First-principles data

Formula & Case & Functional & Remark & ²⁷Al Fermi contact coupling A$_{iso}$ [MHz] & Axial part b of the aluminum-27 hyperfine interaction (A∥ = A$_{iso}$ + 2b) [MHz] \\
\hline
2H-aluminium nitride & defect pair of zinc incorporated on the aluminum sublattice and sulfur incorporated on the nitrogen sublattice, charge +1, spin 1/2, about Cs symmetry, nucleus: Al with 4 N at 1.89 to 1.91 Å, 1.91 Å from the atom with the most spin & PBEsol on HSE06 geometries & the isotropic part lacks core polarization & -12.7 & 0.40 \\
theta-aluminum(III) oxide & hafnium incorporated on the aluminum sublattice, charge 0, spin 1/2, on the Al site with 6 O at a mean 1.93 Å, about Cs symmetry, nucleus: Al with 4 O at 1.76 to 1.79 Å, 3.0 Å from the atom with the most spin, mean of 2 alike & HSE06 & the isotropic part lacks core polarization & 12.2 & 5.57 \\